Relaxed structures from a DFT study of these cases:
- a C dangling bond (backed by three Si) with added SH near the interface of Al2O3 on 4H-SiC(0001)
- a C dangling bond (backed by three Si) near the interface of Al2O3 on 4H-SiC(0001)

They can include metastable forms and reference structures, such as a clean host or a free molecule. Learned potentials proposed many of the starting structures, and made any amorphous part.

A periodic cell (Al50C75H4O81SSi75), relaxed in r2SCAN:
286
Lattice="11.0974 0 0 -0.4268 11.0892 0 0.2194 0.2714 24.2736" pbc="T T T"
C 8.154 0.828 0.103
C 10.324 3.052 0.238
C 7.259 3.754 0.237
C 4.239 4.475 0.232
C 6.438 6.682 0.243
C 0.436 8.254 0.223
C 5.561 9.663 0.198
C 0.039 0.056 0.297
C 1.373 5.285 0.32
C 3.396 7.591 0.348
C 8.636 8.93 0.255
C 5.134 1.553 0.362
C 9.417 5.972 0.363
C 2.585 10.537 0.38
C 2.171 2.365 0.492
Si 6.467 0.303 0.802
Si 8.578 2.527 0.801
Si 4.69 6.229 0.798
Si 6.854 8.429 0.804
Si 8.958 10.706 0.846
Si 0.433 1.824 0.911
Si 5.558 3.3 0.881
Si 10.751 4.725 0.931
Si 7.67 5.452 0.887
Si 1.698 7.053 0.906
Si 9.895 7.728 0.946
Si 3.914 9.259 0.963
Si 0.878 9.924 0.952
Si 3.475 1.118 1.067
Si 2.625 4.083 1.101
C 6.457 0.323 2.738
C 8.587 2.538 2.732
C 4.716 6.255 2.736
C 6.887 8.457 2.725
C 0.465 1.793 2.803
C 5.581 3.293 2.784
C 10.736 4.763 2.805
C 7.725 5.491 2.773
C 1.737 6.997 2.807
C 9.866 7.706 2.811
C 3.887 9.239 2.83
C 0.908 9.941 2.822
C 9.003 10.678 2.754
C 3.461 1.089 2.897
C 2.607 4.045 2.919
Si 9.847 1.31 3.408
Si 6.879 2.051 3.38
Si 9.004 4.255 3.399
Si 6.006 5.018 3.4
Si 0.051 6.488 3.449
Si 8.146 7.221 3.399
Si 5.173 7.972 3.388
Si 2.183 8.712 3.448
Si 10.281 9.449 3.417
Si 7.299 10.181 3.385
Si 1.744 0.574 3.461
Si 3.905 2.812 3.489
Si 0.891 3.519 3.464
Si 3.032 5.787 3.453
Si 4.34 10.94 3.453
C 1.752 0.569 5.339
C 9.859 1.309 5.306
C 6.877 2.046 5.289
C 0.897 3.52 5.342
C 9.01 4.262 5.299
C 6.018 5.014 5.298
C 3.039 5.761 5.338
C 0.049 6.481 5.331
C 8.153 7.224 5.296
C 5.173 7.964 5.294
C 2.185 8.702 5.334
C 10.289 9.445 5.308
C 7.303 10.175 5.288
C 4.325 10.925 5.334
C 3.898 2.795 5.359
Si 6.459 0.321 5.932
Si 8.578 2.539 5.928
Si 5.612 3.287 5.939
Si 10.713 4.755 5.949
Si 7.73 5.5 5.922
Si 4.75 6.246 5.943
Si 9.86 7.718 5.932
Si 6.876 8.454 5.928
Si 3.898 9.194 5.946
Si 0.901 9.929 5.949
Si 9.005 10.672 5.928
Si 3.466 1.062 5.955
Si 0.469 1.795 5.953
Si 2.611 4.027 5.957
Si 1.755 6.978 5.961
C 6.453 0.31 7.815
C 3.467 1.056 7.832
C 0.481 1.789 7.834
C 8.577 2.535 7.819
C 5.617 3.284 7.822
C 2.615 4.015 7.839
C 10.719 4.748 7.831
C 7.74 5.5 7.807
C 4.753 6.236 7.829
C 1.758 6.962 7.842
C 9.867 7.718 7.811
C 6.876 8.448 7.816
C 3.894 9.188 7.838
C 0.909 9.916 7.831
C 9.011 10.671 7.814
Si 8.148 0.804 8.447
Si 5.182 1.552 8.438
Si 10.287 3.015 8.446
Si 9.443 5.997 8.45
Si 8.581 8.943 8.448
Si 10.725 11.144 8.45
Si 2.194 2.287 8.462
Si 7.319 3.791 8.461
Si 4.331 4.508 8.453
Si 1.33 5.236 8.471
Si 6.464 6.721 8.465
Si 3.468 7.46 8.467
Si 0.475 8.189 8.463
Si 5.604 9.674 8.472
Si 2.613 10.423 8.469
C 8.13 0.791 10.343
C 5.184 1.559 10.307
C 10.278 2.994 10.325
C 4.335 4.496 10.347
C 9.462 6.006 10.32
C 8.579 8.943 10.325
C 10.733 11.124 10.334
C 2.204 2.286 10.37
C 7.33 3.804 10.374
C 1.334 5.211 10.374
C 6.472 6.711 10.353
C 3.461 7.448 10.362
C 0.487 8.171 10.356
C 5.597 9.662 10.377
C 2.615 10.428 10.372
Si 0.481 1.77 10.915
Si 8.563 2.513 10.904
Si 5.632 3.274 10.928
Si 9.003 10.66 10.917
Si 6.416 0.304 10.984
Si 3.496 1.07 10.967
Si 2.632 4.008 10.955
Si 10.695 4.732 10.951
Si 7.791 5.544 11.037
Si 4.769 6.226 10.959
Si 1.756 6.925 10.973
Si 9.863 7.724 10.963
Si 6.884 8.428 11.015
Si 3.888 9.168 10.962
Si 0.912 9.889 10.966
H 0.512 1.721 12.39
O 10.585 4.659 12.532
H 4.736 6.199 12.451
O 6.201 0.359 12.617
O 3.647 1.151 12.646
O 8.445 2.458 12.566
O 5.629 3.195 12.599
O 2.796 4.01 12.634
O 1.838 6.87 12.634
O 9.755 7.883 12.617
O 6.931 8.285 12.615
O 3.782 9.249 12.613
O 0.894 9.687 12.615
O 9.074 10.723 12.553
O 8.004 5.693 12.669
Al 4.271 10.819 13.469
Al 4.045 2.897 13.554
Al 8.127 7.394 13.56
Al 9.355 4.079 13.652
Al 2.018 8.456 13.681
Al 10.179 9.41 13.687
Al 9.582 1.027 13.762
Al 6.918 2.351 13.755
Al 2.585 5.402 13.934
O 10.341 2.601 14.133
O 10.491 11.095 14.415
O 7.977 1.016 14.602
O 5.162 1.936 14.634
O 7.745 3.755 14.6
O 8.734 8.872 14.635
O 2.722 10.112 14.586
O 3.978 4.373 14.722
O 2.902 7.063 14.723
O 0.467 8.703 14.762
Al 1.113 11.028 14.843
O 2.047 1.65 14.886
O 1.288 4.526 14.929
Al 0.724 2.781 15.047
O 9.772 5.203 15.028
O 5.17 10.436 15.109
O 7.628 6.784 15.241
Al 7.974 5.103 15.756
Al 6.694 11.162 15.762
Al 0.15 5.46 15.943
Al 3.837 9.588 16.032
Al 4.75 1.363 16.236
Al 8.137 8.344 16.207
Al 4.502 4.359 16.404
Al 2.87 7.131 16.485
O 10.979 2.338 16.622
O 0.995 6.845 16.609
Al 0.401 8.554 16.581
O 0.603 10.601 16.583
O 6.28 4.325 16.808
O 4.559 8.01 16.783
O 2.315 8.841 16.815
O 6.4 1.34 16.895
O 7.405 9.984 16.854
O 3.489 11.095 16.99
O 4.048 2.749 17.125
O 3.316 5.497 17.213
O 9.7 8.26 17.229
O 8.993 5.123 17.321
Al 0.292 0.891 17.509
O 0.406 4.631 17.554
Al 10.077 3.558 17.738
O 7.317 7.461 17.7
Al 6.856 2.864 17.778
Al 1.963 10.382 17.815
O 8.566 2.652 18.058
Al 5.66 7.821 18.153
Al 1.937 5.081 18.328
Al 8.805 6.613 18.257
O 1.864 1.003 18.366
Al 3.233 2.081 18.547
O 9.757 11.161 18.512
Al 7.148 10.312 18.628
O 0.581 9.097 18.661
O 5.567 9.499 18.88
Al 9.918 9.227 19.01
O 10.651 2.624 19.24
O 2.357 3.5 19.176
O 2.81 9.913 19.255
O 7.508 0.785 19.398
Al 9.203 1.421 19.365
O 6.09 3.488 19.409
O 4.548 1.231 19.508
O 5.34 6.568 19.472
O 1.776 6.239 19.587
O 9.875 7.263 19.596
O 8.217 9.331 19.58
O 8.055 5.602 19.656
Al 4.351 10.522 19.665
Al 6.4 5.168 19.91
Al 1.681 8.662 20.025
Al 0.986 2.938 20.157
Al 5.535 2.262 20.612
H -0.026 7.308 20.673
Al 8.933 6.499 20.861
Al 4.356 7.003 20.945
O 3.13 8.157 20.853
O 10.211 9.64 20.963
O 9.694 0.951 21.114
O 1.484 1.498 21.106
O 0.633 4.231 21.306
O 3.583 5.484 21.398
Al 1.689 5.863 21.351
O 0.667 7.508 21.361
Al 8.465 9.367 21.41
O 4.485 10.386 21.431
Al -0.2 11.302 21.41
O 1.387 9.856 21.489
O 4.135 2.746 21.631
O 7.932 7.655 21.613
O 6.559 5.181 21.753
O 6.767 2.168 21.876
O 5.527 7.921 21.923
O 8.978 3.211 21.988
O 7.22 10.49 21.961
Al 3.014 9.533 22.148
Al 2.903 1.554 22.227
Al 8.285 1.148 22.28
Al 5.737 9.687 22.497
Al 7.412 3.753 22.561
Al 10.499 3.806 22.599
Al 6.714 6.834 22.598
Al 0.056 9.02 22.609
Al 3.568 4.315 22.749
S 9.935 5.973 22.843
O 9.3 9.126 23.109
O -0.053 11.103 23.139
O 1.978 5.461 23.163
O 2.836 11.128 23.162
O 2.45 2.856 23.305
O 3.416 8.256 23.254
H 5.288 1.825 23.546

A periodic cell (Al50C75H4O81SSi75, charge -2), relaxed in r2SCAN:
286
Lattice="11.0974 0 0 -0.4268 11.0892 0 0.2194 0.2714 24.2736" pbc="T T T"
C 8.163 0.822 0.144
C 7.301 3.775 0.227
C 4.259 4.481 0.24
C 6.485 6.689 0.233
C 0.451 8.253 0.241
C 5.576 9.667 0.212
C 0.06 0.148 0.32
C 10.353 3.094 0.293
C 8.683 8.959 0.269
C 5.158 1.563 0.368
C 1.389 5.291 0.357
C 3.428 7.586 0.376
C 2.601 10.54 0.39
C 2.187 2.374 0.534
C 9.474 6.028 0.559
Si 6.488 0.309 0.811
Si 8.6 2.549 0.801
Si 4.74 6.234 0.792
Si 6.894 8.433 0.786
Si 5.61 3.319 0.859
Si 10.718 4.816 0.942
Si 7.788 5.495 0.893
Si 1.716 7.056 0.92
Si 0.873 9.947 0.917
Si 8.988 10.73 0.855
Si 0.443 1.878 0.995
Si 9.898 7.685 0.989
Si 3.936 9.264 0.974
Si 3.498 1.129 1.071
Si 2.643 4.103 1.116
C 4.74 6.269 2.745
C 6.915 8.476 2.728
C 6.472 0.338 2.756
C 8.606 2.562 2.752
C 5.604 3.309 2.787
C 7.723 5.505 2.816
C 1.753 7.016 2.825
C 3.904 9.254 2.843
C 0.919 9.972 2.814
C 9.031 10.709 2.775
C 3.483 1.104 2.907
C 0.49 1.833 2.869
C 2.632 4.065 2.941
C 10.771 4.773 2.857
C 9.893 7.773 2.875
Si 9.863 1.34 3.424
Si 6.901 2.073 3.379
Si 9.028 4.287 3.405
Si 6.029 5.034 3.408
Si 8.175 7.236 3.404
Si 5.2 7.986 3.382
Si 2.192 8.735 3.441
Si 10.302 9.484 3.441
Si 7.325 10.2 3.382
Si 1.762 0.596 3.466
Si 3.931 2.832 3.487
Si 0.912 3.555 3.499
Si 3.054 5.809 3.454
Si 0.056 6.51 3.458
Si 4.36 10.956 3.456
C 9.875 1.333 5.329
C 6.893 2.066 5.3
C 9.027 4.282 5.319
C 6.026 5.029 5.319
C 3.056 5.783 5.349
C 8.169 7.246 5.314
C 5.191 7.982 5.3
C 2.198 8.726 5.339
C 10.312 9.481 5.338
C 7.322 10.196 5.298
C 4.342 10.943 5.344
C 1.773 0.587 5.352
C 3.916 2.812 5.367
C 0.924 3.542 5.379
C 0.066 6.505 5.353
Si 6.477 0.34 5.929
Si 8.593 2.563 5.931
Si 5.627 3.306 5.941
Si 7.744 5.519 5.921
Si 4.765 6.264 5.945
Si 9.877 7.744 5.931
Si 6.894 8.474 5.927
Si 3.913 9.212 5.942
Si 9.023 10.698 5.936
Si 3.483 1.081 5.955
Si 0.489 1.816 5.958
Si 2.632 4.047 5.963
Si 10.731 4.777 5.954
Si 1.77 7 5.96
Si 0.919 9.953 5.957
C 6.465 0.329 7.819
C 3.481 1.074 7.839
C 0.496 1.805 7.844
C 8.588 2.554 7.827
C 5.628 3.301 7.832
C 10.733 4.767 7.842
C 7.752 5.518 7.814
C 4.764 6.257 7.837
C 1.774 6.983 7.849
C 9.88 7.738 7.818
C 6.888 8.468 7.822
C 3.907 9.206 7.842
C 0.925 9.936 7.843
C 9.022 10.691 7.826
C 2.634 4.035 7.85
Si 8.159 0.823 8.446
Si 5.195 1.571 8.438
Si 10.3 3.032 8.443
Si 9.455 6.016 8.446
Si 8.593 8.961 8.447
Si 2.207 2.306 8.462
Si 7.33 3.809 8.46
Si 4.345 4.529 8.457
Si 1.345 5.255 8.47
Si 6.476 6.74 8.461
Si 3.481 7.48 8.47
Si 0.488 8.208 8.462
Si 5.617 9.694 8.47
Si 2.627 10.441 8.47
Si 10.739 11.162 8.452
C 8.138 0.808 10.342
C 5.192 1.575 10.31
C 10.288 3.008 10.322
C 9.472 6.021 10.317
C 6.481 6.727 10.348
C 8.588 8.959 10.325
C 10.744 11.141 10.338
C 2.214 2.304 10.373
C 7.337 3.819 10.374
C 4.344 4.515 10.355
C 1.345 5.229 10.375
C 3.472 7.468 10.37
C 0.497 8.188 10.356
C 5.608 9.683 10.378
C 2.625 10.445 10.376
Si 0.49 1.787 10.915
Si 8.573 2.528 10.892
Si 5.637 3.291 10.927
Si 10.706 4.746 10.94
Si 9.011 10.675 10.909
Si 6.426 0.324 10.982
Si 3.502 1.085 10.963
Si 2.639 4.026 10.955
Si 7.799 5.557 11.023
Si 4.78 6.245 10.962
Si 1.764 6.944 10.97
Si 9.872 7.738 10.954
Si 6.891 8.443 11.005
Si 3.901 9.189 10.966
Si 0.921 9.904 10.966
H 0.522 1.738 12.389
O 10.597 4.656 12.52
H 4.752 6.218 12.454
O 9.076 10.736 12.544
O 6.21 0.396 12.619
O 3.643 1.163 12.642
O 8.452 2.469 12.553
O 5.623 3.206 12.6
O 2.791 4.021 12.637
O 1.829 6.888 12.63
O 9.761 7.888 12.607
O 6.927 8.287 12.603
O 3.808 9.279 12.613
O 0.895 9.7 12.614
O 8.009 5.697 12.653
Al 8.13 7.393 13.537
Al 4.271 10.845 13.472
Al 4.037 2.902 13.554
Al 9.353 4.074 13.622
Al 6.91 2.34 13.73
Al 1.988 8.45 13.692
Al 10.166 9.418 13.674
Al 9.579 1.03 13.759
Al 2.559 5.389 13.954
O 10.338 2.6 14.124
O 10.482 11.095 14.414
O 7.97 1.024 14.584
O 5.137 1.916 14.621
O 7.733 3.748 14.567
O 8.696 8.899 14.582
O 2.705 10.099 14.585
O 3.959 4.364 14.731
O 2.869 7.047 14.728
O 0.445 8.698 14.748
Al 1.102 11.02 14.846
O 2.032 1.643 14.881
O 1.262 4.518 14.941
O 9.761 5.216 14.965
Al 0.711 2.774 15.057
O 5.15 10.447 15.105
O 7.629 6.783 15.2
Al 7.969 5.094 15.708
Al 6.672 11.195 15.748
Al 0.096 5.442 15.961
Al 3.817 9.574 16.029
Al 8.09 8.393 16.149
Al 4.73 1.347 16.233
Al 4.486 4.344 16.418
Al 2.83 7.112 16.494
O 10.953 2.318 16.613
O 0.952 6.836 16.596
Al 0.366 8.547 16.57
O 0.596 10.582 16.572
O 6.265 4.312 16.793
O 4.522 7.993 16.754
O 2.293 8.825 16.819
O 7.384 10.017 16.811
O 6.384 1.358 16.872
O 3.479 11.072 17
O 4.027 2.728 17.114
O 9.661 8.277 17.127
O 9.024 5.123 17.24
O 3.281 5.476 17.218
Al 0.278 0.872 17.499
O 0.399 4.593 17.553
O 7.246 7.532 17.592
Al 6.838 2.858 17.811
Al 10.072 3.528 17.765
Al 1.94 10.354 17.831
O 8.552 2.672 18.089
Al 8.728 6.642 18.1
Al 5.603 7.821 18.145
O 1.861 0.99 18.326
Al 1.92 5.024 18.354
O 9.737 11.118 18.444
Al 3.247 2.041 18.553
O 0.564 9.06 18.639
Al 7.103 10.308 18.587
O 5.511 9.508 18.841
Al 9.885 9.176 18.988
O 10.652 2.55 19.245
O 2.355 3.446 19.163
O 7.482 0.783 19.332
O 2.745 9.922 19.317
Al 9.203 1.332 19.371
O 6.001 3.486 19.385
O 7.825 5.719 19.407
O 5.213 6.596 19.449
O 9.815 7.26 19.409
O 4.554 1.211 19.521
O 8.184 9.352 19.53
O 1.708 6.158 19.62
Al 4.318 10.507 19.697
Al 6.267 5.181 19.881
Al 1.617 8.643 20.057
Al 1.015 2.8 20.151
Al 8.797 6.515 20.607
Al 5.51 2.284 20.657
H 11.006 7.115 20.713
O 3.048 8.108 20.888
O 10.232 9.489 20.905
O 1.531 1.33 21.016
Al 4.321 6.99 21.013
O 9.663 0.681 21.051
O 0.768 4.032 21.37
O 3.564 5.439 21.403
Al 1.663 5.722 21.375
O 0.556 7.31 21.433
Al 8.471 9.441 21.367
O 4.458 10.307 21.442
O 7.962 7.723 21.532
Al -0.187 11.154 21.498
O 4.081 2.704 21.649
O 1.293 9.729 21.632
O 6.502 5.183 21.681
O 6.804 2.239 21.837
O 5.552 7.872 21.934
O 7.178 10.486 21.968
O 9.096 2.812 22.124
Al 2.982 9.496 22.196
Al 8.312 1.144 22.313
Al 2.813 1.526 22.267
S 9.452 5.529 22.32
Al 7.631 3.841 22.494
Al 5.732 9.637 22.514
Al 10.569 3.639 22.62
Al 6.832 6.811 22.57
Al 0.002 8.67 22.613
Al 3.581 4.279 22.769
O 9.374 9.238 23.102
O 0.404 0.583 23.157
O 1.95 5.447 23.184
O 2.846 11.108 23.162
O 2.444 2.85 23.345
O 3.455 8.227 23.271
H 5.322 1.831 23.55

A periodic cell (Al50C75H4O81SSi75, charge -1, net moment 1 μB), relaxed in r2SCAN:
286
Lattice="11.0974 0 0 -0.4268 11.0892 0 0.2194 0.2714 24.2736" pbc="T T T"
C 8.165 0.812 0.113
C 10.339 3.058 0.24
C 7.273 3.746 0.249
C 4.255 4.459 0.229
C 6.478 6.669 0.224
C 5.575 9.65 0.198
C 0.054 0.043 0.279
C 0.446 8.262 0.282
C 8.65 8.914 0.258
C 5.147 1.541 0.361
C 1.395 5.271 0.353
C 3.416 7.572 0.351
C 2.593 10.52 0.37
C 2.186 2.352 0.499
C 9.454 5.979 0.609
Si 6.482 0.29 0.798
Si 8.588 2.521 0.799
Si 4.725 6.216 0.778
Si 6.874 8.411 0.799
Si 8.971 10.693 0.835
Si 0.443 1.82 0.897
Si 5.579 3.29 0.877
Si 10.757 4.735 0.948
Si 7.71 5.453 0.92
Si 1.71 7.048 0.916
Si 9.904 7.718 0.992
Si 3.928 9.246 0.954
Si 0.887 9.919 0.966
Si 3.488 1.103 1.06
Si 2.645 4.074 1.108
C 6.467 0.316 2.741
C 8.6 2.535 2.739
C 4.73 6.245 2.732
C 6.898 8.449 2.729
C 0.477 1.785 2.8
C 5.592 3.284 2.789
C 10.758 4.747 2.838
C 7.718 5.481 2.816
C 1.749 6.99 2.819
C 3.896 9.23 2.827
C 0.92 9.945 2.837
C 9.017 10.673 2.754
C 3.474 1.077 2.895
C 2.624 4.033 2.928
C 9.878 7.724 2.862
Si 9.858 1.306 3.404
Si 6.892 2.046 3.377
Si 9.016 4.253 3.408
Si 6.011 5.009 3.411
Si 3.046 5.78 3.45
Si 8.157 7.215 3.413
Si 5.185 7.962 3.382
Si 2.193 8.707 3.448
Si 10.293 9.454 3.435
Si 7.312 10.175 3.38
Si 4.352 10.93 3.449
Si 1.756 0.572 3.461
Si 3.92 2.801 3.488
Si 0.905 3.511 3.471
Si 0.059 6.483 3.459
C 1.763 0.57 5.343
C 9.869 1.308 5.309
C 6.886 2.044 5.292
C 9.019 4.259 5.311
C 6.02 5.009 5.312
C 3.048 5.757 5.34
C 0.059 6.479 5.344
C 8.159 7.223 5.311
C 5.181 7.96 5.295
C 2.193 8.701 5.337
C 10.3 9.452 5.325
C 7.313 10.173 5.29
C 4.334 10.921 5.335
C 3.908 2.789 5.362
C 0.911 3.514 5.351
Si 6.468 0.319 5.928
Si 8.586 2.538 5.927
Si 5.62 3.283 5.94
Si 10.723 4.752 5.949
Si 7.736 5.497 5.924
Si 4.756 6.242 5.945
Si 9.869 7.719 5.933
Si 6.883 8.453 5.928
Si 3.906 9.191 5.943
Si 9.013 10.675 5.93
Si 3.475 1.06 5.954
Si 0.479 1.793 5.953
Si 2.622 4.023 5.955
Si 1.765 6.976 5.959
Si 0.911 9.93 5.95
C 6.458 0.312 7.814
C 3.473 1.057 7.833
C 0.488 1.789 7.835
C 8.582 2.536 7.821
C 5.622 3.284 7.826
C 2.624 4.016 7.84
C 10.727 4.749 7.833
C 7.745 5.5 7.811
C 4.758 6.237 7.833
C 1.767 6.964 7.843
C 9.873 7.72 7.813
C 6.881 8.45 7.818
C 3.9 9.188 7.837
C 0.917 9.919 7.833
C 9.015 10.674 7.816
Si 8.152 0.806 8.445
Si 5.188 1.554 8.438
Si 10.292 3.016 8.441
Si 9.449 5.999 8.445
Si 8.586 8.946 8.445
Si 10.731 11.147 8.445
Si 2.199 2.289 8.461
Si 7.322 3.792 8.462
Si 4.337 4.51 8.455
Si 1.339 5.237 8.467
Si 6.47 6.722 8.462
Si 3.475 7.462 8.467
Si 0.482 8.191 8.458
Si 5.609 9.677 8.469
Si 2.62 10.425 8.465
C 8.131 0.797 10.341
C 5.186 1.564 10.307
C 10.281 2.998 10.318
C 9.467 6.01 10.315
C 6.476 6.714 10.349
C 0.493 8.176 10.349
C 8.583 8.95 10.322
C 10.736 11.131 10.328
C 2.206 2.292 10.371
C 7.329 3.808 10.377
C 4.337 4.5 10.351
C 1.34 5.217 10.369
C 3.466 7.453 10.363
C 5.599 9.668 10.374
C 2.62 10.433 10.367
Si 0.481 1.776 10.911
Si 8.566 2.518 10.897
Si 5.628 3.278 10.935
Si 10.703 4.737 10.938
Si 9.006 10.668 10.911
Si 6.418 0.31 10.981
Si 3.498 1.074 10.961
Si 2.633 4.015 10.958
Si 7.797 5.549 11.029
Si 4.774 6.231 10.959
Si 1.76 6.931 10.969
Si 9.868 7.731 10.953
Si 6.885 8.433 11.002
Si 3.89 9.174 10.961
Si 0.916 9.895 10.953
H 0.503 1.732 12.386
O 10.605 4.658 12.519
H 4.743 6.205 12.451
O 9.08 10.748 12.545
O 6.199 0.373 12.613
O 3.64 1.154 12.637
O 8.452 2.47 12.558
O 5.607 3.199 12.608
O 2.784 4.024 12.64
O 1.834 6.882 12.629
O 9.764 7.896 12.604
O 6.925 8.287 12.6
O 3.78 9.256 12.61
O 0.894 9.701 12.598
O 8.022 5.698 12.659
Al 8.14 7.422 13.539
Al 4.267 10.833 13.467
Al 4.001 2.893 13.579
Al 9.352 4.112 13.628
Al 6.907 2.37 13.743
Al 2.01 8.48 13.671
Al 10.189 9.442 13.669
Al 9.582 1.058 13.752
Al 2.57 5.426 13.935
O 10.331 2.635 14.146
O 10.515 11.137 14.389
O 7.969 1.047 14.587
O 5.134 1.934 14.639
O 7.734 3.779 14.572
O 8.714 8.925 14.577
O 2.72 10.157 14.564
O 3.948 4.389 14.745
O 2.899 7.084 14.713
O 0.462 8.715 14.738
O 2.072 1.732 14.83
Al 1.137 11.102 14.822
O 1.269 4.575 14.941
Al 0.725 2.835 15.04
O 9.767 5.262 14.974
O 5.176 10.425 15.081
O 7.627 6.824 15.205
Al 7.961 5.136 15.699
Al 6.667 11.202 15.738
Al 0.115 5.507 15.949
Al 3.84 9.611 16.016
Al 8.128 8.42 16.157
Al 4.725 1.412 16.261
Al 4.465 4.398 16.435
Al 2.858 7.163 16.473
O 0.646 10.678 16.549
O 11.028 2.395 16.631
O 0.986 6.882 16.611
Al 0.39 8.6 16.553
O 6.248 4.348 16.798
O 4.542 8.027 16.779
O 2.31 8.874 16.767
O 7.392 10.038 16.817
O 6.385 1.378 16.878
O 3.496 11.112 16.977
O 9.699 8.372 17.105
O 4.013 2.786 17.15
O 8.975 5.124 17.237
O 3.273 5.544 17.258
Al 0.319 0.929 17.504
O 0.363 4.705 17.588
O 7.288 7.521 17.627
Al 10.074 3.582 17.746
Al 6.859 2.891 17.773
Al 1.972 10.4 17.809
O 8.572 2.672 18.035
Al 8.727 6.61 18.149
Al 5.644 7.845 18.152
O 1.886 1.026 18.386
Al 1.867 5.197 18.383
O 9.773 11.2 18.465
Al 3.218 2.146 18.595
O 0.591 9.119 18.586
Al 7.139 10.356 18.591
O 5.57 9.527 18.856
Al 9.915 9.176 18.955
O 2.312 3.577 19.195
O 2.839 9.828 19.213
Al 9.214 1.409 19.349
O 10.637 2.655 19.259
O 7.494 0.829 19.365
O 6.065 3.492 19.384
O 9.849 7.303 19.356
O 4.528 1.225 19.513
O 8 5.631 19.529
O 5.316 6.587 19.467
O 8.228 9.403 19.519
O 1.658 6.429 19.634
Al 4.342 10.514 19.662
Al 6.381 5.177 19.889
Al 1.708 8.513 19.889
Al 0.973 2.937 20.191
Al 5.539 2.269 20.608
Al 9.002 6.546 20.652
O 3.095 8.066 20.874
O 10.216 9.567 20.931
Al 4.388 6.974 21.005
O 9.699 0.852 21.064
O 1.48 1.457 21.094
O 0.652 4.221 21.347
O 3.541 5.46 21.382
Al 1.685 5.895 21.431
O 7.948 7.685 21.428
Al 8.469 9.391 21.358
O 1.363 9.7 21.431
O 4.468 10.315 21.418
Al -0.197 11.222 21.371
O 4.109 2.731 21.599
O 6.512 5.156 21.708
O 6.749 2.185 21.874
O 0.546 7.291 21.875
O 7.212 10.491 21.948
O 5.576 7.877 21.959
O 8.989 2.977 22.056
Al 2.987 9.46 22.124
Al 2.903 1.518 22.217
Al 8.307 1.168 22.271
H 10.903 6.754 22.281
Al 7.463 3.78 22.547
Al 5.747 9.655 22.494
Al 10.469 3.766 22.588
S 9.412 5.715 22.601
Al 6.872 6.81 22.55
Al 0.059 8.978 22.649
Al 3.568 4.284 22.747
O 9.292 9.066 23.104
O -0.041 11.044 23.114
O 2.805 11.073 23.135
O 1.991 5.384 23.203
O 2.481 2.809 23.313
O 3.429 8.215 23.251
H 5.311 1.818 23.544
